Simulation summary

compound; symmetry; system; theory; remark; substitution energy [eV]
D022 Al3Ti; I4/mmm, #139; Cu-on-Al substitution (Cu_Al) (site 1 of 2), 1 in 27; DFT (r2SCAN); -; 1.14
tetragonal NiRh9Mn2; P4/mmm, #123; Au-on-Ni substitution (Au_Ni), 1 in 4; N12; doubtful: it includes the strain energy of another functional's geometry; 0.61
trigonal AlRuZr; P31m, #157; Cd-on-Al substitution (Cd_Al), 1 in 9; hybrid DFT (HSE06); -; 1.62
triclinic Cr3TlSe5; P-1, #2; Mn-on-Cr substitution (Mn_Cr) (site 3 of 4), 1 in 12; DFT (PBEsol); -; 0.24
Nb3Si2; P4/mbm; Mn substituting for Si, 1 in 12; rVV10; doubtful: it includes the strain energy of another functional's geometry; 1.28
Y2ScInN4; C2/m; Cd substituting for In, 1 in 4; r²SCAN+SOC; -; 1.69
tetragonal Ag2MgGeS4; I-4, #82; Pb-on-Ge substitution (Pb_Ge), 1 in 5; r²SCAN+rVV10; -; 1.07
B20 NiSi; P213; Bi substituting for Si, 1 in 16; PET-OMat-S (machine-learned potential); -; 2.91
δ-Cr; -; substitutional Ta impurity (Ta_Cr) (14-fold site), 1 in 32; hybrid DFT (HSE06); -; 0.56
monoclinic ordered Ga0.75Al0.25P0.5Sb0.5; C2, #5; Ge-on-P substitution (Ge_P), 1 in 8; r²SCAN-L; doubtful: it includes the strain energy of another functional's geometry; 1.35
trigonal MoP; P3m1, #156; Y-on-Mo substitution (Y_Mo), 1 in 18; r²SCAN+SOC; doubtful: it includes the strain energy of another functional's geometry; 0.38
Chevrel-phase Mo3S4; -; vanadium-on-Mo substitution, 1 in 12; WC; doubtful: it includes the strain energy of another functional's geometry; -0.49
scheelite-type MoCaO4; -; Na-on-Ca substitution (Na_Ca), 1 in 8; DFT (r2SCAN); -; 5.87
tetragonal SnSr2O4; P42/ncm, #138; Sc-on-Sr substitution (Sc_Sr), 1 in 8; DFT (PBEsol); -; 0.29
Nb3Te; Pm-3n; I substituting for Te, 1 in 8; MACE-MPA-0 (machine-learned potential); -; 2.73
InAl3P3Sb; R3m; Zn substituting for Al (next to 4 P), 1 in 12; rVV10; -; 0.74